DFT results

Within r²SCAN+SOC, the (101) surface of Ir2AuSi2 (I4/mmm) (3.5 Å film) (remark: doubtful: it includes the strain energy of another functional's geometry) is found to have a γ$_{surf}$ of 1.81 J m⁻².
Within DFT-r2SCAN, cubic AgCs$_{2}$F$_{6}$Rh(110) surface (Fm-3m, #225) (6.2 Å thick film) is found to have a γ$_{surf}$ of 0.43 J m⁻².
Within DFT-HSE06, tetragonal Au$_{5}$Cu$_{4}$Ge(110) surface (P4/mmm, #123) (4.4 Å thick film) (remark: doubtful: it includes the strain energy of another functional's geometry) is found to have a γ$_{surf}$ of 0.94 J m⁻².
monoclinic Cu$_{2}$La$_{3}$Zn$_{7}$(100) surface (C2/m, #12) (4.4 Å thick film) was studied in DFT-PBEsol, where its γ$_{surf}$ equals 1.13 J m⁻².
monoclinic Co$_{3}$O$_{6}$Rb(010) surface (C2/m, #12) (16.8 Å thick film) was studied in PET-OMat-S (machine-learned potential), where its γ$_{surf}$ equals 0.89 J m⁻².
orthorhombic ordered Rb$_{0.5}$K$_{0.5}$Au(010) surface (Amm2, #38) (4.7 Å thick film) was studied in DFT-r2SCAN, where its γ$_{surf}$ equals 0.30 J m⁻².
monoclinic AgInMg$_{2}$S$_{4}$(010) surface (Cm, #8) (8.1 Å thick film) was studied in DFT-r2SCAN, where its γ$_{surf}$ equals 0.51 J m⁻².
Within r²SCAN+SOC, the (100) surface of LaGa2Al4 (Cmmm) (8.5 Å film) is found to have a γ$_{surf}$ of 0.89 J m⁻².
monoclinic AsGa$_{3}$InN$_{3}$(010) surface (Cm, #8) (3.5 Å thick film) was studied in optB88-vdW (remark: doubtful: it includes the strain energy of another functional's geometry), where its γ$_{surf}$ equals 0.49 J m⁻².
Within WC, tetragonal HfPd$_{4}$Zn$_{5}$(101) surface (P4/mmm, #123) (6.0 Å thick film) (remark: doubtful: it includes the strain energy of another functional's geometry) is found to have a γ$_{surf}$ of 1.98 J m⁻².
Within HSE12s, the (110) surface of MgSc2Ni (P4/mmm) (6.8 Å film) (remark: doubtful: it includes the strain energy of another functional's geometry) is found to have a γ$_{surf}$ of 1.21 J m⁻².
Within DFT-HSE06, trigonal Br$_{6}$CaCsIn(11-20) surface (P312, #149) (7.2 Å thick film) is found to have a γ$_{surf}$ of 0.11 J m⁻².
Within r²SCAN+D3(BJ), the (010) surface of Ta3O7F (Cmmm) (10.7 Å film) is found to have a γ$_{surf}$ of 1.48 J m⁻².
Within r²SCAN+SOC, the (111) surface of Rh3Ga (Pm-3m) (13.1 Å film) (remark: doubtful: it includes the strain energy of another functional's geometry) is found to have a γ$_{surf}$ of 1.64 J m⁻².
The (100) surface of Cd4SSe2Te (I-42m) (9.2 Å film) was studied in DFT-r2SCAN (remark: doubtful: the cell's symmetry or starting geometry may have kept it from a lower structure), where its γ$_{surf}$ equals 0.72 J m⁻².
Within PET-OMat-S (machine-learned potential), orthorhombic Ge$_{3}$MoNi$_{2}$(010) surface (Pmc2$_{1}$, #26) (8.8 Å thick film) is found to have a γ$_{surf}$ of 2.05 J m⁻².
Within DFT-r2SCAN, orthorhombic BaGaZn(010) surface (Pnma, #62) (9.7 Å thick film) is found to have a γ$_{surf}$ of 0.48 J m⁻².
cubic IrPTe(001) surface (P2$_{1}$3, #198) (6.0 Å thick film) was studied in SG4 (remark: doubtful: it includes the strain energy of another functional's geometry), where its γ$_{surf}$ equals 1.26 J m⁻².
monoclinic Br$_{5}$SbSr$_{4}$(010) surface (C2/m, #12) (4.6 Å thick film) was studied in DFT-r2SCAN, where its γ$_{surf}$ equals 0.38 J m⁻².
Within DFT (LDA), orthorhombic CsGaHg$_{2}$Se$_{4}$(100) surface (I222, #23) (13.3 Å thick film) (remark: doubtful: it includes the strain energy of another functional's geometry) is found to have a γ$_{surf}$ of 0.47 J m⁻².
Within MACE-MPA-0 (machine-learned potential), tetragonal Ca$_{2}$CuFeO$_{3}$Se(100) surface (P4/nmm, #129) (7.6 Å thick film) is found to have a γ$_{surf}$ of 0.66 J m⁻².
Within DFT (LDA), tetragonal In$_{2}$Zr(001) surface (I4$_{1}$/amd, #141) (20.3 Å thick film) (remark: doubtful: it includes the strain energy of another functional's geometry) is found to have a γ$_{surf}$ of 1.30 J m⁻².
The (100) surface of SrRuSb2 (P4/nmm) (10.9 Å film) was studied in optB86b-vdW (remark: doubtful: it includes the strain energy of another functional's geometry), where its γ$_{surf}$ equals 1.13 J m⁻².
Within DFT-PBEsol, the (11-20) surface of Co3NiCu2 (P-6m2) (3.7 Å film) is found to have a γ$_{surf}$ of 2.56 J m⁻².
The (11-20) surface of InGaAl3Sb5 (R3m) (6.6 Å film) was studied in DFT (LDA) (remark: doubtful: it includes the strain energy of another functional's geometry), where its γ$_{surf}$ equals 0.69 J m⁻².
Within SevenNet-l3i5 (machine-learned potential), tetragonal ordered TaW$_{0.2}$Mo$_{0.8}$(110) surface (P4/mmm, #123) (6.8 Å thick film) is found to have a γ$_{surf}$ of 2.44 J m⁻².
Within DFT-PBEsol, orthorhombic BiO$_{3}$V(100) surface (Pnma, #62) (11.2 Å thick film) is found to have a γ$_{surf}$ of 0.96 J m⁻².
A (311)-oriented surface of cubic calcium difluoride (CaF$_{2}$) (Fm-3m, #225) (4.9 Å thick film) was studied in SG4 (remark: doubtful: it includes the strain energy of another functional's geometry), where its γ$_{surf}$ equals 0.96 J m⁻². Experimentally, CaF2 (fluorite, Fm-3m) has a surface energy of 0.45 J/m² (controlled cleavage).
rhombohedral BaGaIrSr(11-20) surface (R3m, #160) (8.7 Å thick film) was studied in DFT (LDA) (remark: doubtful: it includes the strain energy of another functional's geometry), where its γ$_{surf}$ equals 0.66 J m⁻².
hexagonal AgPSr(11-20) surface (P6$_{3}$/mmc, #194) (4.4 Å thick film) was studied in DFT-HSE06, where its γ$_{surf}$ equals 0.80 J m⁻².
Within r²SCAN+rVV10, the (010) surface of Cd4HgS4Te (Cm) (8.4 Å film) (remark: doubtful: it includes the strain energy of another functional's geometry) is found to have a γ$_{surf}$ of 0.46 J m⁻².
The (110) surface of Ti2WRu (P4/mmm) (8.7 Å film) was studied in DFT-HSE06 (remark: doubtful: it includes the strain energy of another functional's geometry), where its γ$_{surf}$ equals 2.95 J m⁻².